| compound | system | method | Bader atomic charge Q(Fe) of the reacting atom in the transition-state structure [e] | Bader atomic charge Q(S) of the reacting atom in the transition-state structure [e] | Bader atomic charge Q(H) of the reacting atom in the transition-state structure [e] |
|---|---|---|---|---|---|
| α-cristobalite SiO₂(101) surface with a single-silanol density of 4.9 nm⁻² | reaction O-Fe(iPr-amd)* + H2S → O-Fe(SH)* + HiPr-amd (co-reactant's ligand exchange; following O-H* + Fe(iPr-amd)2 → O-Fe(iPr-amd)* + HiPr-amd; the grafted Fe is bonded to one O and one OH of the surface; iPr-amd = N,N'-diisopropylacetamidinato), 1.63 nm² surface cell | r2SCAN+rVV10 | 1.35 | -0.22 | 0.22 |